Simulation summary

Formula  Symmetry  System  Theory  Remark  Result
SnO2 in the amorphous state  -  reaction Sn-O + HBr → Sn-Br + H-O of one molecule with one Sn-O bond, at one 2.05 Å bond picked as typical, with the attacked Sn bonded to 6 O, and the leaving O to 3 Sn at angles of 102° and 130° to the bond  r²SCAN on r²SCAN+rVV10 geometries  barely checked against measurements; a learned potential made the glass; other bonds change too; probably about 0.2 eV too low, to judge by coupled cluster on molecules; the search is unsure in glasses with a metal  barrier height from the molecule's lowest-energy configuration adjacent to the bond 0.08 eV
amorphous GaZnO_x (Ga/Zn = 1/2)  -  Ga atom (bonded to 4 O at 1.81 to 1.90 Å), defect-free, quenched sample 4  r²SCAN with semicore states  such values missed their lab check; a learned potential made the glass  nuclear quadrupole coupling constant C_Q of ⁷¹Ga 20.3 MHz
the product complex of the gas-phase ligand exchange Mo((CH3)3CN)2(N(CH3)2)2 + AlH(CH3)2 → MoH((CH3)3CN)2(N(CH3)2) + Al(N(CH3)2)(CH3)2  -  singlet  PBE0-D3(BJ)//ωB97X-D3(BJ)  not checked against measurements  enthalpy minus the summed enthalpies of the isolated reactants, all at 298 K -205.9 kJ mol⁻¹
amorphous GaZnO_x (Ga/Zn = 1/5)  -  O atom (neighbours Zn at 1.94 Å (which has 4 O), Zn at 2.02 Å (4 O), Zn at 2.07 Å (4 O), Zn at 2.10 Å (4 O), Zn at 2.28 Å (5 O); 2.67 Å from the defect) at interstitial H (charge -1; as H on metal; nearest metals Zn at 1.7 Å, Zn at 1.8 Å, Zn at 2.8 Å, Zn at 3.3 Å and Zn at 3.4 Å)  HSE06 ΔSCF on r²SCAN geometries  not checked against measurements; a learned potential made the glass; usually not the lowest form at this charge; without the cell's charged background, about 0.2 eV higher per unit of positive charge  O 1s XPS binding energy shift vs. the mean over O atoms in the defect-free film -0.75 eV
Re_Ti in a-Ti35Al15N50  -  mean over sites  r2SCAN  not checked against measurements; a learned potential made the glass  E_sub with μ_Re and μ_Ti set to the bulk elements 3.45 eV
gaseous CF3SH  -  name: trifluoromethanethiol  binary-encounter-Bethe (BEB) theory on G0W0 levels//ωB97X-D3(BJ)  not checked against measurements  ⟨σ_ion v⟩ for Maxwellian electrons at kT_e = 2 eV 8.8e-17 m³/s; ⟨σ_ion v⟩ for Maxwellian electrons at kT_e = 3 eV 8.7e-16 m³/s; ⟨σ_ion v⟩ for Maxwellian electrons at kT_e = 5 eV 6.9e-15 m³/s; ⟨σ_ion v⟩ for Maxwellian electrons at kT_e = 10 eV 4.4e-14 m³/s
Sn substituting for Si at the (113) twin boundary in C54 TiSi2  -  substituting for Si 2.7 Å from the boundary plane, one solute atom per 0.72 nm², with a the shortest axis and c the longest  r2SCAN  not checked against measurements  E_seg vs. substitutional solute in bulk TiSi2 (E_seg < 0: segregation favored) -0.09 eV
H-adsorbed ZrN(100) (θ = 28.6 H/nm², initially adsorbate-free surface)  -  removal of one surface atom as Zr(g), 0.84 nm² cell  r²SCAN+rVV10  not checked against measurements; a rebuilt layer, which a real surface needn't reach; an upper bound  ΔE_rem (minimum over sites found, any ligands supplied by the surface) 9.63 eV
zinc-blende ZnS  F-43m  Ga on Zn's site, in the growth that favours it most, with chemical potentials relative to the elements of 0 eV for Ga and -0.41 eV for Zn  r²SCAN with HSE06 band edges  not checked against measurements  defect formation energy ΔHD,q (q = +1, EF = EV) -1.62 eV; defect formation energy ΔHD,q (q = -1, EF = EV) 4.62 eV; E_form (EF at midgap) 0.06 eV
monoclinic ZnGaInO4  P2/m  N–Sn complex (N(O)–Sn(In)), with its cations ordered, on the In site with 6 O neighbours at a mean 2.19 Å and the O site with 3 In + 1 Zn neighbours at a mean 2.12 Å, net spin 2 μB at charge +2 and 1 μB at charge +1, in a metastable form at charge +1  HSE06  one charge is never the lowest (negative U); the pair isn't bound at some charges  (+1/+2) charge transition level above the VBM 0.38 eV; (+1/+2) charge transition level below the CBM 2.64 eV
unsupported 6-cation-layer slab model of the rutile (P42/mnm) TiO2 (110) surface  -  2×1 cell, bare, doped with 1 La for Ti and 1 F for O per 38 Å² cell, dopants in the middle layers  one-shot HSE06 on r²SCAN+rVV10 orbitals and geometries  not checked against measurements; one-shot gaps come out too wide in this compound; the k-mesh can miss a band edge  electron affinity of the surface with the higher vacuum level 5.59 eV; electron affinity of the surface with the lower vacuum level 4.05 eV; computed energy band gap (counting any surface states) 2.85 eV
α-GaN  -  Ca–Mn complex (Ca(Ga)–Mn(Ga)), net spin 2 μB at charge +1 and 3 μB at charge 0  r2SCAN  such energies were too low in their lab check  photon energy of vertical emission on electron capture at charge +1, if radiative 0.93 eV; vertical photoionization energy for electron emission from charge state 0 2.16 eV; vertical emission energy for recombination of a valence band hole with the defect in charge state 0 0.21 eV; vertical absorption energy for exciting a valence band electron to the defect at charge +1 1.43 eV
tetragonal AlTi  P4/mmm  interstitial Br diffusion, in the fastest direction, along [001], under 1 bar each of HBr and H2, as if the solution stayed dilute and no compound formed  r²SCAN + harmonic transition-state theory  not checked against measurements; run without spin, though r2SCAN would give the crystal moments  common logarithm of the permeability coefficient in atoms per metre per second at 100 °C -66.7; common logarithm of the permeability coefficient in atoms per metre per second at 400 °C -29.2; common logarithm of the permeability coefficient in atoms per metre per second at 800 °C -11.8
monoclinic ZrO2  P21/c  Ga on Zr's site next to a vacancy of O, charge +2, spin 1/2, on the O site with 3 Zr at a mean 2.09 Å, about C1 symmetry, nucleus: Zr with 6 O at 2.02 to 2.20 Å, 2.18 Å from the atom with the most spin  HSE06  -  ⁹¹Zr quadrupole coupling constant CQ -76.4 MHz; EFG asymmetry parameter η 0.26; local spin population from Voronoi analysis -0.017 electrons; s-orbital spin population in the atom's PAW sphere -0.003 electrons; p contribution to the site's PAW-sphere spin magnetisation -0.001 electrons; d-projected spin magnetization within the atom's PAW sphere -0.012 electrons
fluorinated monoclinic HfO2(-111) surface at a F coverage of 18.3 nm⁻²  -  reaction Hf(OiPr)2* + 2 F* → Hf vacancy + HfF2(OiPr)2(g) at a top Hf atom (originally bonded to 6 F; already out on the surface, 6.3 Å from its lattice site), in a rebuilt form of the surface, 1.31 nm² cell  ωB97M-V//r²SCAN+rVV10  not checked against measurements; includes a rearrangement of the surface; the surface has many rebuilt forms, and lower ones may exist; the surface is metastable, as it has a lower form  energy required for desorption of the etch product 3.36 eV
bixbyite In2O3  -  Ga–Mo complex (Ga(In)–Mo(In)), charge +2, spin 1/2, on the In site with 6 O at a mean 2.19 Å and the In site with 6 O at a mean 2.19 Å, about C1 symmetry, nucleus: In with 6 O at 2.12 to 2.29 Å, 3.38 Å from the atom with the most spin  PBEsol on HSE06 geometries  the isotropic part lacks core polarization  isotropic part of the ¹¹⁵In hyperfine interaction 390 MHz; anisotropic ¹¹⁵In hyperfine interaction constant b (A∥ = a + 2b) 4.68 MHz
TaN(001)/a-HfO2/TaN(001) MIM structure with 4.8 added oxygen atoms per nm²  -  N atom (bonded to 5 Ta at 2.08 to 2.22 Å; 2.1 Å from the defect's centre; 1.5 Å into the electrode from the electrode's outer plane) at interstitial H (3.2 Å into the electrode from the electrode's outer plane) in a stack  LAK ΔSCF on r²SCAN geometries  atoms' shifts narrowly missed their lab check; one small model of the interface; the stack has a lower, rebuilt form  defect-induced shift in the N 1s binding energy of the same atom -0.89 eV
corundum (Al2O3)  -  Pt in an interstitial position (Pt(i)), charge +1, spin 1/2, about C1 symmetry, nucleus: O with 3 Al at 1.84 to 2.06 Å and 1 Pt at 2.05 Å, 2.05 Å from the atom with the most spin  PBEsol on HSE06 geometries  -  ¹⁷O A_iso -36.2 MHz; anisotropic ¹⁷O hyperfine coupling constant b (A∥ = a + 2b) -16.8 MHz; nuclear quadrupole coupling constant of ¹⁷O -3.51 MHz; local spin population from Voronoi analysis 0.100 electrons
surface obtained by adding 4.8 Br atoms per nm² to bare Al(111)  -  recoil ejection of AlBr2 from the surface, kick along the outward normal to the group AlBr2 as a whole, which has 1 Al-Al and 1 Al-Br bonds to the surface and whose Al lies 0.98 Å below the highest atom, 0.83 nm² cell at 0 K  r²SCAN+rVV10 on r²SCAN geometries  the same calculation in r2SCAN missed its lab check on differences between elements' cohesive energies  ΔE for removal of neutral AlBr2 to infinity (all atoms frozen) 2.85 eV
O interstitial in amorphous In-Zn-O (In:Zn = 2:1)  -  charge -2, as an oxide ion, with O bonded to Zn at 1.97 Å, In at 2.14 Å, In at 2.25 Å, In at 2.26 Å  r2SCAN  a learned potential made the glass  highest defect-mode frequency in the harmonic, fixed-host approximation 568 1/cm; Bader partial charge on that oxygen -1.31 e
Si(OEt)4 adsorbed on θ-TaN(0001), with a full layer of NH in the places of the next N  -  coverage 1.12 per nm², intact  r²SCAN+rVV10  an idealized termination  nearest nonbonded approach of adsorbate H to surface H 2.05 angstrom
diffusion of the Si vacancy along the (114)[1-10] symmetric tilt grain boundary in C11b WSi2  -  -  r2SCAN  not checked against measurements  segregation energy referenced to the identical defect in bulk WSi2 (negative values favor segregation) -1.68 eV
decomposition of CCHCHCHCHC* into CCHCHCCHC* and H* over the Mo/Si-terminated (110) facet of MoSi2 in its tetragonal phase  -  -  rev-vdW-DF2  not checked against measurements  ΔE_rxn (species adsorbed separately) 0.17 eV
amorphous GaZnO_x (Ga/Zn = 2/1)  -  Ga atom (bonded to 4 O; 3.98 Å from the defect) at an O vacancy (charge +2; the missing O was bonded to 2 Ga and 2 Zn; nearest metals Ga at 2.1 Å, Ga at 2.3 Å, Zn at 2.4 Å, Zn at 2.7 Å and Ga at 3.6 Å)  LAK on r²SCAN geometries  such values missed their lab check; a learned potential made the glass; the sign means little, as η is near 1  nuclear quadrupole coupling constant C_Q of ⁷¹Ga 17.7 MHz
HfO2  Pca21  Ta on Hf's site, charge -1, spin 1, about C1 symmetry, nucleus: O with 2 Hf at 2.01 to 2.07 Å and 1 Ta at 2.18 Å, 2.18 Å from the atom with the most spin  r²SCAN on HSE06 geometries  the electron may be partly the host's own; in a test radical the isotropic part was over 25% off the all-electron value  ¹⁷O A_iso -2.81 MHz; anisotropic ¹⁷O hyperfine coupling constant b (A∥ = a + 2b) 1.15 MHz
the gas-phase abstraction SiCl(CH3)3 + OH → SiCl(CH2)(CH3)2 + H2O  -  -  ωB97M-V//ωB97X-D3(BJ)  this method missed its lab check on activation energies  activation enthalpy at 298 K relative to the separated reactants on the doublet surface 0.1 kJ mol⁻¹
RhAl  Pm-3m  In migration by the vacancy mechanism, on Rh's site, paired with a vacancy of Rh  r2SCAN  -  Q_Bader(In), lowest-energy state -0.32 e; m_In, lowest-energy state 0 μB; ground-state relaxation volume 5.6 Å3; shortest In-Al distance in the lowest-energy state 2.71 angstrom; shortest In-Rh distance in the lowest-energy state 2.92 angstrom
isolated Ni atom adsorbed on 1L-WS2 at +1.5% biaxial strain  -  -  transition-state theory on rev-vdW-DF2 with r²SCAN+rVV10's prefactor  the same calculation in r2SCAN+rVV10 missed its lab check on barriers  rate constant k_hop(25 °C) per path, easiest direction 0.026 s⁻¹; rate constant k_hop(100 °C) per path, easiest direction 19 s⁻¹; rate constant k_hop(250 °C) per path, easiest direction 37000 s⁻¹; rate constant k_hop(400 °C) per path, easiest direction 2.4e+06 s⁻¹
zinc-blende GaAs  F-43m  Se on As's site next to Si on As's site, charge 0, Cs symmetry, local vibrational mode: the 2nd highest of 3  HSE06 at r²SCAN's lattice  -  harmonic mode frequency ω (64-site supercell, Brillouin zone sampled at one point) 409 1/cm
dissociation of aqueous [Ag(C2H4NO2)(H2O)2] into [Ag(C2H4NO2)(OH)]⁻, H⁺ and H2O  -  ligand, in any protonation state: glycinate  ωB97M-V/SMD//B3LYP-D4 with 12 explicit outer waters  this method missed its lab check; the method's mean absolute error on like measurements is 1.6 log units  pKa (25 °C) 9.9; ΔrG⦵(25 °C) 56.7 kJ mol⁻¹
amorphous HfO2 on monolayer WSe2  -  Hf atom (bonded to 6 O at 1.94 to 2.55 Å; 1.9 Å from the defect's centre; 2.4 Å into the amorphous HfO2 from the interface) at an O vacancy (charge 0; 4.2 Å into the amorphous HfO2 from the interface) in a stack  HSE06 ΔSCF on HSE06+D3(BJ) geometries  atoms' shifts narrowly missed their lab check; one small model of the interface; the frozen core made Hf's shifts 21% too large in test molecules  ΔBE(Hf 4f) vs. the interior mean of defect-free amorphous HfO2 -0.86 eV
clean Si(001)-2×1  -  band of the symmetric Si-Cl stretch of Cl bonded to Si (mixed with the motion of the slab's own bonds; Ge-Si stretch of Si bonded to three Cl and Ge; the lower in wavenumber of 2 such; one mode per cell) at the reacting site after the step SiHCl3(g) → SiCl3* + H* (at the two atoms of one dimer (bare Si and bare Ge)), 2.4 nm² cell  r²SCAN+rVV10  the product may have lower forms; less sure, as it couples to atoms that were held  harmonic frequency 312 1/cm; vibrational wavenumber in the harmonic approximation with hydrogen exchanged for deuterium 308 1/cm